crystal	case	theory	remark	VB maximum position w.r.t. the vacuum above the slab (at 0.24 of the Γ→K segment) [eV]	layer-projected weight of the valence band maximum (VBM) on layer 1 from the bottom [%]	layer-projected weight of the valence band maximum (VBM) on layer 2 from the bottom [%]	E_CBM at Γ w.r.t. the vacuum above the top surface [eV]	contribution of layer 1 from the bottom to the conduction band minimum [%]	contribution of layer 2 from the bottom to the conduction band minimum [%]
stack of two identically oriented GeI2 monolayers arranged as AbC AbC	sites lettered from the bottom, anions in capitals	r²SCAN+rVV10	not checked against measurements	-5.970	50	50	-3.653	50	50